First-principles data

r2SCAN predicts that O/Sc(0001) at -4% strain has an adsorption energy of oxygen at a coverage of 1/4 ML of -6.58 eV, an E_ads(O) from 1/4 to 1/2 ML of -6.63 eV, a differential O adsorption energy from 1/2 to 1 ML of -6.72 eV, an adsorption-induced work-function shift ΔΦ at θ = 1/4 ML of -0.03 eV and a perpendicular O–substrate stretch at θ = 1/4 ML of 335 cm^-1.

r2SCAN predicts that O/Ru(0001) at -2.5% strain has an adsorption energy of oxygen at a coverage of 1/4 ML of -2.91 eV, an E_ads(O) from 1/4 to 1/2 ML of -2.31 eV, a differential O adsorption energy from 1/2 to 1 ML of -1.60 eV and an adsorption-induced work-function shift ΔΦ at θ = 1/4 ML of 0.32 eV.